{"formula": "native oxide of molybdenum, modeled as amorphous MoO₃ with 4.1 OH per nm²", "case": "reaction O-H* + Ru(tmm)(CO)3 → O-Ru(CO)3(tmm·H)* (Ru(tmm)(CO)3 = tricarbonyl(trimethylenemethane)ruthenium) at a full inhibitor layer of butanethiol (bound by BuSH + OH* → C4H9S* + H2O; 4.1 per nm²), less one molecule per cell,, lateral cell area: 1.46 nm²", "xc": "optB88-vdW//r2SCAN+rVV10", "remark": "not checked against measurements; one patch of a glass that a learned potential made", "reaction energy from the separated reactants to the adsorbed products [eV]": -0.71}
{"formula": "dried amorphous SiO2, with strained, exposed Si and 1.4 free OH per nm²", "case": "reaction Ru(EtCp)2 → RuC14H17* + H* (Ru(EtCp)2 = bis(ethylcyclopentadienyl)ruthenium) at a full inhibitor layer of (dimethylamino)trimethylsilane (bound by SiMe3(NMe2) → SiC3H9* + C2H6N*; 0.7 per nm²), 1.45 nm² cell", "xc": "optB88-vdW//r2SCAN+rVV10", "remark": "not checked against measurements; one patch of a glass that a learned potential made; the slab has a lower form", "reaction energy from the separated reactants to the adsorbed products [eV]": -0.33}
{"formula": "clean copper (100) surface", "case": "reaction Ru(tmm)(CO)3 → Ru(tmm)(CO)2* + CO* (Ru(tmm)(CO)3 = tricarbonyl(trimethylenemethane)ruthenium) at a full inhibitor layer of butanethiol (bound by BuSH → C4H9S* + ½ H2; 5.9 per nm²), less one molecule per cell,, lateral cell area: 1.01 nm²", "xc": "optB88-vdW//r2SCAN+rVV10", "remark": "not checked against measurements; a product has no bond to the surface, and might desorb; the reference layer relaxed to a lower form", "reaction energy from the separated reactants to the adsorbed products [eV]": 1.12}
{"formula": "amorphous HfO2 with 6.7 OH per nm²", "case": "reaction [C4H9S]* + ZrCl4 → Cl* + [C4H9S]ZrCl3 at a full inhibitor layer of butanethiol (bound by BuSH + OH* → C4H9S* + H2O; 3.3 per nm²), 1.19 nm² cell", "xc": "rev-vdW-DF2//r2SCAN+rVV10", "remark": "not checked against measurements; in the adsorbed product the ligand only bridges to the surface; one patch of a glass that a learned potential made", "reaction energy from the separated reactants to the adsorbed products [eV]": -0.79}
{"formula": "bare Ru(0001)", "case": "reaction [C4H11O3Si]* + HfCl4 → Cl* + [C4H11O3Si]HfCl3* at a full inhibitor layer of butyltrihydroxysilane (bound by Si(nBu)(OH)3 → SiC4H11O3* + ½ H2; 5.1 per nm²), less one molecule per cell,, 1.57 nm² cell", "xc": "rev-vdW-DF2//r2SCAN+rVV10", "remark": "not checked against measurements; the reference layer relaxed to a lower form", "reaction energy from the separated reactants to the adsorbed products [eV]": -0.82}
{"formula": "a-Si₃N₄ with 4.3 F/nm² and 4.3 NH/nm²", "case": "reaction Ru(EtCp)2 → Ru(EtCp)* + EtCp* (opening one of the surface's Si-N bonds; Ru(EtCp)2 = bis(ethylcyclopentadienyl)ruthenium), lateral cell area: 1.16 nm²", "xc": "optB88-vdW//r2SCAN+rVV10", "remark": "not checked against measurements; its edge-sharing tetrahedra may be unusually reactive; one patch of a glass that a learned potential made; the slab has a lower form", "reaction energy from the separated reactants to the adsorbed products [eV]": 1.40}
{"formula": "Co(0001)-(1×1)-H with H in fcc sites", "case": "reaction Ru(EtCp)2 → C14H17Ru* + H* (by C-H scission; Ru(EtCp)2 = bis(ethylcyclopentadienyl)ruthenium), lateral cell area: 0.84 nm²", "xc": "RPBE//r2SCAN+rVV10", "remark": "not checked against measurements", "reaction energy from the separated reactants to the adsorbed products [eV]": 2.71}
{"formula": "bare TiN(100)", "case": "reaction Mn(EtCp)2 → Mn(EtCp)* + EtCp* (Mn(EtCp)2 = bis(ethylcyclopentadienyl)manganese), 1.16 nm² cell", "xc": "optB88-vdW//r2SCAN+rVV10", "remark": "not checked against measurements; a structure isn't fully relaxed; the gas's spin state is unsure", "reaction energy from the separated reactants to the adsorbed products [eV]": -3.40}